DFT results

compound; space group; system; method; remark; result
HfWAu8; Cmmm; -; DFT (LDA); -; density of states within about 0.2 eV of the Fermi energy 0.533 states/eV per atom
KHCl2; I4/mcm; -; DFT (PBEsol); -; "second-order elastic constant C33 21.86 GPa; second-order elastic constant C44 6.55 GPa; ν_VRH 0.269; longitudinal sound velocity v_l (polycrystalline) 3.702 km/s; polycrystalline shear wave velocity 2.081 km/s; θ_D from elastic constants 242.8 K"
zirconium disilicide; Cmcm; (001) in-plane biaxial strain of -3%, no out-of-plane cell relaxation; PET-OMat-S (machine-learned potential); -; "energy relative to the unstrained structure 25.91 meV per atom; average in-plane normal stress (+ tensile, − compressive) -8.877 GPa"
In1 S1 Te1; Cmcm; under 4.5 GPa pressure; TM; -; density of states within about 0.2 eV of the Fermi energy 0.198 states/eV per atom
RbKCaH4; I4mm; -; SevenNet-l3i5 (machine-learned potential); -; "Voigt–Reuss–Hill shear modulus 13.34 GPa; Young's modulus E in the Hill approximation 32.38 GPa; second-order elastic constant C11 39.90 GPa; second-order elastic constant C12 10.07 GPa; second-order elastic constant C13 9.53 GPa; second-order elastic constant C33 32.18 GPa"
Mg2BeO3 (magnesium beryllium oxide); Cc; -; MACE-MPA-0 (machine-learned potential); -; mean atomic volume 10.3 Å³/atom
LiNbO3-type magnesium metasilicate; -; under 6 GPa pressure; DFT (r2SCAN); -; relative volume variation -2.304 %
ZnBiI (zinc bismuth iodide); Cmcm; -; SevenNet-l3i5+D3(BJ) (machine-learned potential); "doubtful: it relaxed to a cell whose proportions differ from the given one's by over 8%; without LO-TO splitting"; top zone-centre optical mode 170 1/cm